Calculated properties

At the DFT-PBEsol level, the (331) face of SnAu2Pa in Fm-3m, No. 225 shows an electron work function of 4.36 eV.
According to DFT-r2SCAN, the (210) surface of Pt2Ga in Fm-3m has an electron work function of 4.98 eV.
At the DFT-r2SCAN level, the (100) face of Hf2O in Pnnm, No. 58 shows an electron work function of 4.34 eV.
At the DFT-r2SCAN level, the (001) face of V2Nb2C3 in C2/m, No. 12 shows an electron work function of 3.77 eV.
According to DFT-r2SCAN, the (221) surface of Zr2N in P42/mnm has an electron work function of 3.15 eV.
At the DFT-r2SCAN level, the (001) surface of CoAs in Pnma shows an electron work function of 4.98 eV.
According to DFT-r2SCAN, the (12-32) face of Mo3Nb2Ta in P-3m1, No. 164 has an electron work function of 3.91 eV.
At the DFT-r2SCAN level, the (010) face of IrW2B6 in Cmcm, No. 63 shows an electron work function of 4.90 eV.
According to DFT-r2SCAN, the (110) face of ZrScP2 in P4/mmm, No. 123 has an electron work function of 3.73 eV.
According to DFT-r2SCAN, the (110) surface of AgZnIn4 in P4/nbm has an electron work function of 4.18 eV.
According to DFT-r2SCAN, the (100) surface of C15 Laves phase BaPd2 in Fd-3m has an electron work function of 2.73 eV.
According to DFT-r2SCAN, the (010) face of Rb2GeH2 in P-1, No. 2 has an electron work function of 2.00 eV.